Formula & System & Method & Remark & Energy of the substituent in the top layer relative to layer 8 (negative if favourable) [eV] & ΔE$_{seg}$ from layer 8 to layer 4 (negative values favour segregation) [eV] & Segregation energy from the eighth atomic layer to the top atomic layer, with that site's H gone to the gas as ½ H$_2$ (negative if favourable) [eV] \\
\hline
Ge(111) surface with H termination & neutral Se atom on Ge's site, lateral cell area of 1.25 nm² & rev-vdW-DF2//r2SCAN+rVV10 & r2SCAN+rVV10 missed its lab check & -0.52 & 0.02 & -1.22 \\